Calculated properties

PtTa [P4/nmm, no. 129] was studied in r2SCAN+rVV10, where its DOS within ~0.4 eV of EF equals 0.454 states/eV per atom.
IrRuYSi2 [I-4m2, no. 119] was studied in optB86b-vdW, where its DOS within ~0.4 eV of EF equals 0.352 states/eV per atom.
Within BEEF-vdW, Ti at the Zr position (TiZr) in Zn4AuZr [P6/mmm, no. 191] (1 of 6 replaced) is found to have a DOS within ~0.4 eV of EF of 0.430 states/eV per atom.
Pt at the Ir position (PtIr) in A15 IrMo3 (1 of 8 replaced) was studied in HSE06, where its DOS within ~0.4 eV of EF equals 0.885 states/eV per atom.
Within r2SCAN, Hf3In4 [P4/mbm] is found to have a DOS within ~0.4 eV of EF of 0.621 states/eV per atom.
Within PBEsol, a neutral missing Ge atom (VGe) (site 7 of 7) in Ge7Si5C2 [R3m, no. 160] (42 atoms per supercell) is found to have a DOS within ~0.4 eV of EF of 0.188 states/eV per atom.
Fe substituting for Ti (6-fold site) in TiO [P-62m] (1 in 18) was studied in HISS (remark: doubtful: the cells may be in different spin or electronic states, so their differences needn't come from the stated change), where its DOS within ~0.4 eV of EF equals 0.132 states/eV per atom, its DOS spin polarization near EF equals -6.66 % and its net spin magnetization integrated over the cell equals 4.989 μB.
Within PBEsol, a neutral Ge-on-Y antisite defect (GeY) in YGe [C2/c, no. 15] (32 atoms per supercell) is found to have a DOS within ~0.4 eV of EF of 0.577 states/eV per atom.
Au3Pt2Y3 [P31m, no. 157] was studied in optB88-vdW, where its DOS within ~0.4 eV of EF equals 0.568 states/eV per atom.
Within rMS-RPBEl, vanadium at the Nb position (next to 2 Cu and 12 Nb) in Cu2Nb3 [I4/mmm, no. 139] (1 of 15 replaced) is found to have a DOS within ~0.4 eV of EF of 0.625 states/eV per atom.
Within r2SCAN-L, Bi at the Sc position (BiSc) in B1 ScSe (1 of 16 replaced) is found to have a DOS within ~0.4 eV of EF of 0.697 states/eV per atom.
Bi at the Se position (BiSe) in CrTa2S5Se [Cm, no. 8] (1 of 4 replaced) was studied in vdW-DF-cx, where its DOS within ~0.4 eV of EF equals 0.465 states/eV per atom, its DOS spin polarization near EF equals -26.06 %, its net spin magnetization integrated over the cell equals 5.879 μB and its largest atomic spin magnetic moment equals 2.048 μB.
Within PBEsol, a neutral In-on-Au antisite (10-fold site) in Au4In2Sb [P21/m] (28-atom cell) is found to have a DOS within ~0.4 eV of EF of 0.403 states/eV per atom.
A neutral Te-on-Ge antisite defect (TeGe) in Ag2GeTe3 [Cm, no. 8] (30 atoms per supercell) was studied in r2SCAN, where its DOS within ~0.4 eV of EF equals 0.172 states/eV per atom.
PtSi2 [Pnnm, no. 58] was studied in GAM (remark: doubtful: the k-mesh, or the interpolation on it, may be too coarse), where its DOS within ~0.4 eV of EF equals 0.302 states/eV per atom.
Ni substituting for Cr in Cu2Cr3TaS8 [R-3m] (1 in 6) was studied in r2SCAN (remark: not the ground state), where its DOS within ~0.4 eV of EF equals 0.242 states/eV per atom, its DOS spin polarization near EF equals 64.48 %, its net spin magnetization integrated over the cell equals 16.04 μB and its largest atomic spin magnetic moment equals 2.896 μB.
Within PBEsol, Bi at the Sn position (BiSn) (site 3 of 3) in Sn7Ni5 [I4mm, no. 107] (1 of 21 replaced) is found to have a DOS within ~0.4 eV of EF of 0.471 states/eV per atom.
Within GAM, SnGa4Zn3La2 [C222, no. 21] is found to have a DOS within ~0.4 eV of EF of 0.425 states/eV per atom.
Au at the Ru position (AuRu) in RuMoHf2 [P4/mmm, no. 123] (1 of 8 replaced) was studied in WC, where its DOS within ~0.4 eV of EF equals 0.852 states/eV per atom.
Within r2SCAN, Ga5Cu6Sc3 [C2/m, no. 12] is found to have a DOS within ~0.4 eV of EF of 0.472 states/eV per atom.
Sb at the Si position (SbSi) in Cr2La2CSi2 [I4/mmm, no. 139] (10% Sb-doped) was studied in PBEsol, where its DOS within ~0.4 eV of EF equals 0.925 states/eV per atom.
Within HSEsol, Zr at the Nb position (ZrNb) in NbTaN [P-3m1, no. 164] (1 of 8 replaced) is found to have a DOS within ~0.4 eV of EF of 0.324 states/eV per atom.
Within r2SCAN, Ni at the Fe position (NiFe) in Ga3FeSr2 [P63/mmc, no. 194] (1 of 6 replaced) (remark: not the ground state) is found to have a DOS within ~0.4 eV of EF of 0.476 states/eV per atom, a DOS spin polarization near EF of -17.90 %, a net spin magnetization integrated over the cell of 13.43 μB and a largest atomic spin magnetic moment of 3.054 μB.
Within PBEsol, a neutral Ni-on-Pt antisite in PtPdNi2Si2 [P4mm] (24-atom cell) is found to have a DOS within ~0.4 eV of EF of 0.213 states/eV per atom.